Simulation summary

* hexagonal boron nitride, N-on-B antisite, net magnetization 0 μB (q = 0), 1 μB (q = -1): HISS (remark: the same atoms are lower as another defect; this method missed its lab check) (0/-) level relative to the valence band maximum 5.78 eV, (0/-) level's depth below the conduction band minimum 0.48 eV
* alpha-germanium(II) selenide, Ag in an interstitial position: G0W0 from r2SCAN + r2SCAN+rVV10 relaxation energies (remark: a lower state may be missing; less sure for a partly filled d or f shell; not converged with the cell's size; not checked against measurements) (+/-) level relative to the valence band maximum 1.08 eV
* zinc-blende indium monophosphide, Ag replacing In, net magnetization 1 μB (q = -1), 0 μB (q = -2): DD-r2SCAN (-/2-) level relative to the valence band maximum 0.70 eV, (-/2-) level's depth below the conduction band minimum 0.77 eV
* monoclinic zirconium(IV) oxide, Cd replacing Zr, net magnetization 0 μB (q = 0), 1 μB (q = -1): HISS (remark: one charge is never the lowest (negative U); this method missed its lab check) (0/-) level relative to the valence band maximum 2.21 eV, (0/-) level's depth below the conduction band minimum 3.93 eV
* Si2N2O (Cmc21), P on Si's site next to interstitial H, in its lowest form at each charge: DFT-HSE06 (remark: not checked against measurements) (0/2-) level relative to the valence band maximum 5.21 eV, dε(0/-2)/dP, referenced to the VBM 61 meV/GPa, pressure coefficient of the (0/-2) transition level relative to the conduction band, as depth below the CBM -3 meV/GPa
* Ir-atom interstitial in amorphous SiCN:H film material with hydrogen concentration of 21 at.%, ensemble mean over amorphous models, lowest-energy site in each: PBEsol on r2SCAN geometries (remark: not checked against measurements; the glass is a bond-switching model; the guest binds to a flaw of the glass in some cells; inside a band) (3+/+) level relative to the valence band maximum -0.29 eV
* w-indium mononitride, Br replacing N: r2SCAN with HSE06 band edges + a hydrogenic model with r2SCAN's band mass (remark: an unsure finite-size correction; this method missed its lab check) (2+/+) level relative to the valence band maximum 0.66 eV, (2+/+) level's depth below the conduction band minimum 0.02 eV, (+/0) level relative to the valence band maximum 0.67 eV, (+/0) level's depth below the conduction band minimum 0.01 eV
* ordered Hf0.5Zr0.5O2 (Pc), Ti replacing Hf, net magnetization 1 μB (q = -1), 2 μB (q = -2): DD-r2SCAN (-/2-) level relative to the valence band maximum 5.38 eV, (-/2-) level's depth below the conduction band minimum 0.95 eV